Computed values

LDA gives a stack of α-In2Se3 (fourfold side down), α-In2Se3 (fourfold side down) and α-In2Se3 (fourfold side up) (bottom to top) in AbBcA CaAbC BaCcB stacking (sites labeled bottom to top, uppercase for anions and lowercase for cations) (remark: not checked against measurements; rough, as the gap is nearly or fully closed) an absolute VBM position (referenced to the vacuum above) of -5.099 eV and a conduction band minimum relative to the top vacuum level of -5.217 eV.
RPBE at r²SCAN's lattice gives the carbon-vacancy pair (C_Si–V_Si) in 4H-SiC (4H polytype, charge -1, Cs symmetry, local vibrational mode: the highest of 3, mostly of atoms other than the defect's C, in a phonon gap) (remark: its lab check passed, but had no case like this; the ground state's spin is unsure) a harmonic vibrational wavenumber of 707 1/cm.
r²SCAN on r²SCAN+rVV10 geometries gives the reaction Si-F + HCl → Si-Cl + HF of one molecule with one Si-F bond in amorphous silicon oxyfluoride (SiOF) whose F atomic fraction is 7% (represented by Si36F8O68) (one 1.58 Å bond sampled as typical, leaving F initially bonded to 1 Si, attacked Si lying 1.58 Å from its F neighbour and 1.60, 1.60 and 1.62 Å from its three O neighbours) (remark: not checked against measurements; the glass is a bond-switching model) a ΔE(free molecule + empty glass → pre-reaction complex) of -0.22 eV.
ωB97X-D3(BJ) predicts that the gas-phase formation of Si(CH3)4 and Al(CH3)2Cl from SiCl(CH3)3 and Al(CH3)3 via ligand exchange has an activation entropy at 298 K and 1 bar relative to the separated reactants on the singlet surface of -189.9 J/(mol K) and a ΔZPE‡ (singlet, relative to separated reactants) of 9.5 kJ/mol.
r²SCAN gives oxygen diffusing interstitially in 2H-AlN (path: the lowest for long-range travel within one plane, charge -2) (remark: not checked against measurements) an activation energy for migration under hydrostatic strain, volume change -1.5% of 1.225 eV, an activation energy for migration under hydrostatic strain, volume change +1.5% of 1.127 eV, a migration energy at -2% biaxial strain in the (001) plane of 1.302 eV, a migration energy at +2% biaxial strain in the (001) plane of 1.010 eV, an E_m under [100] uniaxial stress at -1% strain (most favourable orientation) of 1.142 eV and an E_m under [100] uniaxial stress at +1% strain (most favourable orientation) of 1.101 eV.
transition-state theory on r²SCAN+rVV10 predicts that the reaction O-H* + HfCp(NMe2)3 → O-Hf(C5H5)(NMe2)2* + HNMe2 (HfCp(NMe2)3 = (cyclopentadienyl)tris(dimethylamido)hafnium) at a full inhibitor layer of pivalic acid (bound by tBuCOOH + OH* → C5H9O2* + H2O; 2.8 per nm²), less one molecule per cell, on amorphous SiO2 with 4.1 OH per nm² (1.45 nm² cell, gas at 10 Pa) (remark: not checked against measurements; an unconfirmed saddle; one patch of a glass that a learned potential made; the slab has a lower form; with estimated vibrations) has a k_B T² d ln k/dT for the reaction from the adsorbed state at 250 °C of 0.83 eV, a log10 of the prefactor of the reaction from the adsorbed state in s⁻¹ at 250 °C of 10.5, a log10 of the rate constant from the adsorbed state in s⁻¹ at 250 °C of 2.5, a log10(k_rev/s⁻¹) at 250 °C of 11.8 and a log10 of the reactive sticking coefficient at 250 °C of -7.9.
r²SCAN on r²SCAN+rVV10 geometries predicts that one H2 molecule in non-crystalline InGaZnO4 (energetically preferred site in one glass model, centered 2.01 Å from the nearest atom of the unperturbed network, closest approach H–Zn at 2.00 Å) (remark: not checked against measurements; a learned potential made the glass; for the intact gas, which may also react with the glass) has a gas insertion energy E_ins (w.r.t. the free gas, negative for binding) of 0.14 eV.
r²SCAN+rVV10 predicts that SiH2Cl2 on p(2×1)-O/Mo(110), 0.5 ML O in threefold hollows (molecular adsorbate, areal density 0.89 nm⁻²) (remark: at best metastable, as a reacted form is lower in r2SCAN+rVV10) has a total Bader charge summed over the adsorbate atoms, net of nuclear charge of 0.02 e and a change in work function on adsorption (ΔΦ) of -0.65 eV.
r²SCAN+rVV10 gives the reaction SiMe3(NMe2) → SiC4H12N* + CH3* (SiMe3(NMe2) = (dimethylamino)trimethylsilane) on bare WC(0001), ending in W (0.88 nm² cell) (remark: this method missed its lab check on barriers) a ΔE_TS (vs. separated reactants) of -0.71 eV.
non-spin-polarized r²SCAN+rVV10//rev-vdW-DF2 gives the reaction SiN(C(CH3)(NCH3))(CH3)* → Me-amd* + Si* on NiSi(111) (Me-amd: N,N'-dimethylacetamidinate) (remark: the same calculation in rev-vdW-DF2 missed its lab check; these minima needn't be the lowest) a forward barrier height from the neighboring reactant-side minimum to the saddle point of 0.384 eV and a reverse E_a from the product-side minimum next to the TS of 0.492 eV.
harmonic transition-state theory on r²SCAN+rVV10//rev-vdW-DF2 predicts that the reaction SiCH3* → CH3* + Si* on Si-terminated CoSi2(111) precovered with 16.1 Si per nm² (1.12 nm² surface supercell) (remark: the same calculation in rev-vdW-DF2 missed its lab check on clean surfaces' barriers) has a log10(k_f/s⁻¹) at 200 °C of -7.8, a log10(k_f/s⁻¹) at 300 °C of -4.1, a log10(k_f/s⁻¹) at 400 °C of -1.4 and a log10 of the reverse rate constant in s⁻¹ at 300 °C, per site at unit coverages of -7.1.
LDA gives w-AlN:B with B at 4.17% of cation sites ((0001) epitaxial film, +1% biaxial strain, alloy modeled by one Al46B2N48 SQS) (remark: the same calculation in r2SCAN+rVV10 missed its lab check) an electronic dielectric constant in the basal plane of 4.52 and an ε_∞ parallel to c of 4.71.
r²SCAN predicts that an In atom (bonded to 5 O; 3.33 Å from the defect) at interstitial H (charge -1; as a hydroxyl; nearest metals In at 2.5 Å, In at 2.6 Å, Zn at 2.6 Å, Zn at 2.8 Å and In at 2.9 Å) in amorphous 1:1:2 indium-gallium-zinc oxide (remark: such values missed their lab check, which had only other elements; a learned potential made the glass; metals trap two of the electrons, and in HSE06 such forms are almost never as stable as charge +1) has a QCC C_Q for In-115 of -220 MHz and an electric-field-gradient (EFG) asymmetry η of 0.12.
r²SCAN ΔSCF gives an O atom (neighbours Zn at 1.91 Å (which has 4 O), In at 2.07 Å (5 O), In at 2.18 Å (6 O); 2.35 Å from the defect) at an O vacancy holding one H (charge +1; as H on metal; the missing O was bonded to 2 In, 1 Ga and 1 Zn; nearest metals In at 2.0 Å, In at 2.2 Å, Zn at 2.5 Å, Ga at 2.8 Å and Zn at 3.6 Å) in amorphous 5:1:3 indium-gallium-zinc oxide (remark: not checked against measurements; a learned potential made the glass; the structure isn't a minimum in HSE06; without the cell's charged background, about 0.2 eV higher per unit of positive charge) a core-electron binding energy shift ΔCEBE of O 1s from the O mean in the defect-free film of -0.45 eV.
RPBE//rev-vdW-DF2 predicts that CHCHC on O-precovered Ir(111) (3.9 O/nm²) (1.03 nm² surface supercell) (remark: the same calculation in rev-vdW-DF2 missed its lab check on clean surfaces) has a formation energy referenced to gas-phase CH4 and H2 of 4.53 eV and an adsorption energy difference from the bare surface (positive if weaker) of 0.51 eV.
r²SCAN-D4//PBE0-D3(BJ) predicts that the gas-phase reaction SeI → Se + I (remark: spin-orbit coupling is treated only roughly) has a reaction enthalpy for bond cleavage at 298 K of 204.3 kJ/mol.
LAK on r²SCAN geometries gives S-doped InP (F-43m, 3.1×10²⁰ cm⁻³, 1.56% of P sites substituted) (ordered neutral dopants, r2SCAN+rVV10 lattice parameters of the pristine host, spin-orbit coupling neglected) (remark: not checked against measurements) an electron–dopant scattering potential (rms matrix element × cell volume) for states 0.93 Å⁻¹ apart and 0.88 eV from the band edge of 150 eV Å³.
transition-state theory on r²SCAN+rVV10 (no better than guessing on published processes) gives the initial uptake of dicarbonyl(cyclopentadienyl)(ethyl)ruthenium with no inhibitor on a-Si3N4 (4.3 NH2/nm², 4.3 NH/nm²) vs. a-SiO2 (4.1 OH/nm²) (precursor supplied at 10 Pa) (remark: this method missed its lab check on sticking probabilities; first steps on ideal surfaces, not a film's selectivity; one patch of a glass that a learned potential made; the slab has a lower form; this approach missed its lab check on selectivity; uptake on SiO2 is rough) a log10 of the uptake rate ratio of Si3N4 to SiO2 at 150 °C of -5.6 and a log10 of the uptake rate ratio of Si3N4 to SiO2 at 250 °C of -5.7.
CCSD(T) with measured sublimation enthalpies and rev-vdW-DF2's formation energy of the solid predicts that the reaction 2 Ru(chd)(CO)3(g) + 3 SiH3N(CH3)2(g) → Ru2Si3(s) + 2 C6H6(g) + 3 CH3NCH2(g) + 6 CO(g) + 8 H2(g) (chd: 1,3-cyclohexadiene) has a ΔH(298 K) of reaction of 3.39 eV.
r²SCAN+rVV10//rev-vdW-DF2 predicts that SiC adsorbed on the Al/Co-terminated CoAl(110) surface (remark: the same calculation in rev-vdW-DF2 missed its lab check; the slab's lower magnetic state isn't used) has a ΔE_form with CH4, SiH4 and H2 gases as the energy reference of 1.67 eV.
optB88-vdW on rev-vdW-DF2 geometries predicts that an ordered monolayer of the phosphonic acid C8H19O3P (R-PO(OH)2 → RPO3H* + ½ H2, R = octyl) on clean copper (100) surface (4.51 molecules per square nanometre, with 2 in the computational cell) (remark: this kind of calculation missed its lab check; such changes were mostly too negative; noisy by about 0.05 eV) has a ΔΦ of -0.79 eV.
harmonic transition-state theory on r²SCAN+rVV10//rev-vdW-DF2 gives TiI2(a) → TiI(a) + I(a) on the Si-terminated (111) face of TiSi2, Strukturbericht C54 (remark: the same calculation in rev-vdW-DF2 missed its lab check on barriers) a log10(k_f/s⁻¹) at 200 °C of 9.4, a log10(k_f/s⁻¹) at 300 °C of 9.9, a log10(k_f/s⁻¹) at 400 °C of 10.2 and a log10 of the reverse rate constant in s⁻¹ at 300 °C, per site at unit coverages of 11.4.
rev-vdW-DF2 predicts that Ti4P3 (I-43d) has a shortest phosphorus-titanium distance of 2.455 angstrom and a d_min(Ti-Ti) of 2.861 angstrom.
r²SCAN predicts that hydrogen interstitial near the heterointerface of an amorphous Al2O3 film on amorphous InGaZnO4 (site in a-InGaZnO4 at 0.5 Å from interface no. 1, bound to 1 O in the +1 state and to 1 Ga plus 1 Zn in the -1 state, Fermi energy at the a-InGaZnO4 valence band edge, vs. H2 molecules) (remark: one site in one model; not checked against measurements) has a formation energy for a defect charge of +1 of -2.78 eV, a formation energy for a defect charge of 0 of 2.24 eV and a formation energy for a defect charge of -1 of 3.17 eV.